Simulation summary

We ran PBEsol + spin-orbit coupling + a Boltzmann-Landauer line model on a polycrystalline CsCl-type IrAl interconnect line with a 1 nm nonconducting liner (trench aspect ratio (depth:width) of 2, 295 K, walls fully diffuse, grain size = linewidth) (remark: not checked against measurements; some of the line model's inputs missed their lab checks; the functionals differ widely on the bulk resistivity; the grain boundaries' resistance may not be converged) and found that its resistance per unit length for a 8 nm wide trench is 19600 Ω/μm, its resistance per unit length for a 10 nm wide trench is 8840 Ω/μm, its resistance per unit length for a 15 nm wide trench is 2270 Ω/μm, its resistance per unit length for a 20 nm wide trench is 907 Ω/μm, its resistance per unit length for a 50 nm wide trench is 57.3 Ω/μm and its resistance per unit length for a 12 nm wide trench is 4750 Ω/μm.
We ran PBEsol + a Boltzmann-Landauer line model on a polycrystalline C54 TiSi2 interconnect line with a 2 nm nonconducting liner (trench aspect ratio (depth:width) of 2, 295 K, walls fully diffuse, grain size = linewidth) (remark: not checked against measurements; some of the line model's inputs missed their lab checks) and found that its resistance per unit length for a 10 nm wide trench is 5410 Ω/μm, its resistance per unit length for a 15 nm wide trench is 1200 Ω/μm, its resistance per unit length for a 20 nm wide trench is 474 Ω/μm and its resistance per unit length for a 50 nm wide trench is 37.5 Ω/μm.
We ran PBEsol + a Boltzmann-Landauer line model on a polycrystalline θ-CuAl2 interconnect line with a 1 nm nonconducting liner (trench twice as deep as wide, 295 K, diffuse walls, grain length a third of the conductor's width) (remark: not checked against measurements; some of the line model's inputs missed their lab checks; the grain boundaries' resistance may not be converged) and found that its resistance per unit length for a 12 nm wide trench is 1540 Ω/μm.
When a polycrystalline C11b MoSi2 interconnect line with no liner (trench aspect ratio (depth:width) of 2, 295 K, walls fully diffuse, grain size = linewidth) is calculated with r2SCAN + a Boltzmann-Landauer line model (remark: not checked against measurements; some of the line model's inputs missed their lab checks; the grain boundaries' resistance may depend on the cell; the grain boundaries' resistance may not be converged), the resistance per unit length for a 8 nm wide trench is 35400 Ω/μm, the resistance per unit length for a 10 nm wide trench is 18300 Ω/μm, the resistance per unit length for a 15 nm wide trench is 5540 Ω/μm, the resistance per unit length for a 20 nm wide trench is 2390 Ω/μm and the resistance per unit length for a 50 nm wide trench is 171 Ω/μm.
We ran LAK + a Boltzmann-Landauer line model on a polycrystalline L12 Al3Sc interconnect line with a 1 nm nonconducting liner (trench twice as deep as wide, 295 K, diffuse walls, no grain boundaries) (remark: not checked against measurements; some of the line model's inputs missed their lab checks) and found that its resistance per unit length for a 12 nm wide trench is 670 Ω/μm.
We ran LAK + a Boltzmann-Landauer line model on a polycrystalline hcp Ru interconnect line with a 2 nm nonconducting liner (trench aspect ratio (depth:width) of 2, 295 K, walls fully diffuse, grain size = linewidth) (remark: not checked against measurements; some of the line model's inputs missed their lab checks; the functionals differ widely on the bulk resistivity; the grain boundaries' resistance may not be converged) and found that its resistance per unit length for a 10 nm wide trench is 2410 Ω/μm, its resistance per unit length for a 15 nm wide trench is 586 Ω/μm, its resistance per unit length for a 20 nm wide trench is 247 Ω/μm and its resistance per unit length for a 50 nm wide trench is 23.5 Ω/μm.
We ran PBEsol + spin-orbit coupling + a Boltzmann-Landauer line model on a polycrystalline bcc W interconnect line with a 1 nm nonconducting liner (trench twice as deep as wide, 295 K, diffuse walls, grain length a third of the conductor's width) (remark: not checked against measurements; some of the line model's inputs missed their lab checks) and found that its resistance per unit length for a 12 nm wide trench is 2690 Ω/μm.
When a polycrystalline Ag (fcc) line with a 1 nm nonconducting liner (trench twice as deep as wide, 295 K, diffuse walls, grain length a third of the conductor's width) is calculated with r2SCAN + a Boltzmann-Landauer line model (remark: not checked against measurements; some of the line model's inputs missed their lab checks; the grain boundaries' resistance may not be converged; the grain boundaries' resistance may depend on the cell), the resistance per unit length for a 12 nm wide trench is 560 Ω/μm.
We ran r2SCAN + a Boltzmann-Landauer line model on a polycrystalline MnP-type NiSi interconnect line with a 0.5 nm nonconducting liner (trench aspect ratio (depth:width) of 2, 295 K, walls fully diffuse, grain size = linewidth) (remark: not checked against measurements; some of the line model's inputs missed their lab checks; the grain boundaries' resistance may not be converged; the grain boundaries' resistance may depend on the cell) and found that its resistance per unit length for a 8 nm wide trench is 4850 Ω/μm, its resistance per unit length for a 10 nm wide trench is 2450 Ω/μm, its resistance per unit length for a 15 nm wide trench is 747 Ω/μm, its resistance per unit length for a 20 nm wide trench is 334 Ω/μm and its resistance per unit length for a 50 nm wide trench is 31.2 Ω/μm.
When a polycrystalline C11b WSi2 interconnect line with a 2 nm nonconducting liner (trench aspect ratio (depth:width) of 2, 295 K, walls fully diffuse, grain size = linewidth) is calculated with PBEsol + spin-orbit coupling + a Boltzmann-Landauer line model (remark: not checked against measurements; some of the line model's inputs missed their lab checks; the grain boundaries' resistance may depend on the cell; the grain boundaries' resistance may not be converged; another form of a grain boundary would change it), the resistance per unit length for a 10 nm wide trench is 32400 Ω/μm, the resistance per unit length for a 15 nm wide trench is 6430 Ω/μm, the resistance per unit length for a 20 nm wide trench is 2310 Ω/μm and the resistance per unit length for a 50 nm wide trench is 125 Ω/μm.
We ran r2SCAN + a Boltzmann-Landauer line model on a polycrystalline bcc Mo interconnect line with a 1 nm nonconducting liner (trench twice as deep as wide, 295 K, diffuse walls, grain length a third of the conductor's width) (remark: not checked against measurements; some of the line model's inputs missed their lab checks; the grain boundaries' resistance may not be converged) and found that its resistance per unit length for a 12 nm wide trench is 1640 Ω/μm.
We ran LAK + a Boltzmann-Landauer line model on a polycrystalline CsCl-type NiAl interconnect line with a 1 nm nonconducting liner (trench twice as deep as wide, 295 K, diffuse walls, grains as long as the conductor is wide) (remark: not checked against measurements; some of the line model's inputs missed their lab checks; the grain boundaries' resistance may not be converged; the grain boundaries' resistance may depend on the cell) and found that its resistance per unit length for a 8 nm wide trench is 3190 Ω/μm, its resistance per unit length for a 10 nm wide trench is 1530 Ω/μm, its resistance per unit length for a 15 nm wide trench is 445 Ω/μm, its resistance per unit length for a 20 nm wide trench is 197 Ω/μm, its resistance per unit length for a 50 nm wide trench is 18.6 Ω/μm and its resistance per unit length for a 12 nm wide trench is 865 Ω/μm.
When a polycrystalline Cu (fcc) line with a 1 nm nonconducting liner (trench aspect ratio (depth:width) of 2, 295 K, walls fully diffuse, grain size = linewidth) is calculated with PBEsol + a Boltzmann-Landauer line model (remark: not checked against measurements; some of the line model's inputs missed their lab checks; the grain boundaries' resistance may not be converged; the grain boundaries' resistance may depend on the cell), the resistance per unit length for a 8 nm wide trench is 1330 Ω/μm, the resistance per unit length for a 10 nm wide trench is 625 Ω/μm, the resistance per unit length for a 15 nm wide trench is 174 Ω/μm, the resistance per unit length for a 20 nm wide trench is 74.2 Ω/μm, the resistance per unit length for a 50 nm wide trench is 6.20 Ω/μm and the resistance per unit length for a 12 nm wide trench is 347 Ω/μm.
We ran LAK + a Boltzmann-Landauer line model on a polycrystalline Ir (fcc) line with a 1 nm nonconducting liner (trench twice as deep as wide, 295 K, diffuse walls, grain length three times the conductor's width) (remark: not checked against measurements; some of the line model's inputs missed their lab checks; the functionals differ widely on the bulk resistivity) and found that its resistance per unit length for a 12 nm wide trench is 478 Ω/μm.